First-principles data

a collision-limit estimate on PBE0-D3(BJ) run on the gas-phase reaction BCl(NMe2)2 → B(NMe2)2 + Cl (remark: not checked against measurements) finished: log10 of the upper limit to the high-pressure-limit rate constant (s⁻¹) at 200 °C = -37.6, log10 of the upper limit to the high-pressure-limit rate constant (s⁻¹) at 300 °C = -28.0, log10 of the upper limit to the high-pressure-limit rate constant (s⁻¹) at 400 °C = -21.3